{"formula": "Co3Ru4Cu5", "sg": "P3m1", "xc": "TM", "remark": "doubtful: it includes the strain energy of another functional's geometry", "ΔHf [eV/atom]": 0.2}
{"formula": "SnMg7", "sg": "P-6m2", "xc": "OFR2", "ΔHf [eV/atom]": 0.0}
{"formula": "Sr3Sc3Ge2NbO14", "sg": "P321", "xc": "HSE06", "ΔHf [eV/atom]": -3.0}
{"formula": "Sn2Fe", "sg": "Fddd", "xc": "optB88-vdW", "remark": "doubtful: it includes the strain energy of another functional's geometry", "ΔHf [eV/atom]": 0.1}
{"formula": "FeMn2Si", "sg": "F-43m", "xc": "WC", "remark": "doubtful", "ΔHf [eV/atom]": -0.4}
{"formula": "TiHf4N4", "sg": "I4/m", "xc": "PBEsol", "ΔHf [eV/atom]": -1.8}
{"formula": "Cd2OSe", "sg": "P4/nmm", "xc": "SevenNet-0 (machine-learned potential)", "ΔHf [eV/atom]": -0.7}
{"formula": "SnNb7", "sg": "I4/mmm", "xc": "MACE-MPA-0 (machine-learned potential)", "ΔHf [eV/atom]": -0.1}